{"compound": "WV3Se4Te4", "space_group": "P3m1", "method": "DFT-LDA", "DOS near E_F (about ±0.4 eV) [states/eV per atom]": 0.544, "spin polarisation in the vicinity of the Fermi level [%]": -16.01, "largest on-site spin moment [μ_B]": 0.814}
{"compound": "diamond-cubic germanium", "space_group": "Fd-3m, No. 227", "lab value": "shear modulus = 56.4 GPa (treated as isotropic solid), Young's modulus = 133 GPa (polycrystal, 298 K), C11 = 128.9 GPa (cubic, single crystal), C12 = 48.23 GPa (single crystal, 298 K), C44 = 66.66 GPa (single crystal, 298 K)", "method": "r2SCAN meta-GGA", "G_VRH [GPa]": 54.11, "Young's modulus (Voigt–Reuss–Hill average) [GPa]": 129.4, "second-order elastic constant C11 [GPa]": 125.3, "second-order elastic constant C12 [GPa]": 43.85, "second-order elastic constant C44 [GPa]": 65.42}
{"compound": "PbGeO2", "space_group": "Cmc2_1, No. 36", "system": "at the lattice parameters of SnGeO2", "method": "HSE06@PBE", "computed lowest direct bandgap [eV]": 2.583}
{"compound": "Zr3O", "space_group": "P6_322, No. 182", "method": "GGA-PBE", "DOS near E_F (about ±0.2 eV) [states/eV per atom]": 0.715, "relative energy E_rel (reference: R-3c structure) [meV per atom]": 5.02}
{"compound": "Li6ZnO4", "space_group": "P42/nmc", "method": "PBEsol+U", "computed bandgap [eV]": 3.61}
{"compound": "face-centered cubic nickel", "lab value": "longitudinal speed of sound = 5630 m/s (from measured elastic properties), transverse speed of sound = 2990 m/s (polycrystal, unmagnetized), Debye temperature = 456 K (calorimetric, specific-heat curve fitting)", "method": "EAM (force field)", "longitudinal wave speed c_L in a polycrystal [km/s]": 5.730, "S-wave velocity of the polycrystalline material [km/s]": 3.092, "Debye temperature Θ_D from the average sound velocity [K]": 463.4}
{"compound": "PbGe", "space_group": "F-43m, No. 216", "system": "at the lattice parameters of SnGe", "method": "AM05", "DOS near E_F (about ±0.2 eV) [states/eV per atom]": 0.123}
{"compound": "Ag2YInTe4", "space_group": "I-4, No. 82", "method": "revPBE", "remark": "doubtful", "reciprocal of the direction-averaged inverse hole effective mass [m0]": 0.702}